crystal  symmetry  theory  result
C30H40Br2O2S2  P-1, triclinic  r2SCAN+rVV10  S 3p electron count per atom (filled states) 3.8; band center ε_3p − E_VBM of occupied S states -4.05 eV; Br 4p electron count per atom (filled states) 5.0; band center ε_4p − E_VBM of occupied Br states -3.39 eV
Ba3Fe2Sn7  Cmmm, orthorhombic  r2SCAN  volume per atom 29 Å³ per atom
Fe2Rh6Pt  C2/m  r2SCAN  Fe 3d projected DOS at the Fermi level (states/eV per Fe atom) 0.49; Rh 4d projected DOS at the Fermi level (states/eV per Rh atom) 1.01; Pt 5d projected DOS at the Fermi level (states/eV per Pt atom) 0.68
Na3Ce2(CO3)4F  P63/mmc, hexagonal  r2SCAN+U  Ce atomic magnetic moment μ(Ce) 0.95 μ_B
Rb2SbB3O8  P21/c, monoclinic  r2SCAN  electric field gradient V_zz at Sb -14.1 ×10²¹ V/m²; EFG asymmetry (Sb) 0.25; Sb quadrupolar coupling constant C_Q (absolute value) 185 MHz; highest pure quadrupole resonance frequency of antimony 54.9 MHz
FeCo7  P4/mmm, tetragonal  r2SCAN  wavelength of the reflectance dip 440 nm; R_min at the reflectivity dip 52 %
La2AgPtO6  C2/m, monoclinic  r2SCAN  effective hole mass parallel to b 2.8 m0; effective mass of holes in a direction inclined at 16° to [10−1] 3.5 m0; effective mass of holes in a direction inclined at 21° to [101] 8.3 m0
FeRh7  Fm-3m, cubic  r2SCAN  mean Bader charge on iron atoms 0.83 e; mean Bader charge on rhodium atoms -0.12 e